* an extra Ag atom in amorphous TiO2, charge +1, mean over cells' lowest sites: DFT-r2SCAN (remark: this method missed its lab check; a learned potential made the glass) distance from Ag to its nearest atom 2.24 Å
* cubic Ge (Fd-3m), Ag interstitial at the 30° Shockley partial dislocation, Burgers vector 1/6⟨112⟩, line along ⟨110⟩, glide plane (111), core structure: glide set, with its core atoms paired along the line, one defect per 16.1 Å of line: DFT-r2SCAN distance from Ag to its nearest atom (in the bulk, charge +1) 2.60 Å, Löwdin charge of Ag (in the bulk, charge +1) 0.84 e
* cubic ZnS (F-43m), interstitial Ag at the full screw dislocation core, Burgers vector 1/2⟨110⟩, line along ⟨110⟩, core structure: shuffle set, in the middle of a six-membered ring, one defect per 15.2 Å of line: DFT-r2SCAN distance from Ag to its nearest atom (in the bulk, charge +1) 2.56 Å, Löwdin charge of Ag (in the bulk, charge +1) 0.56 e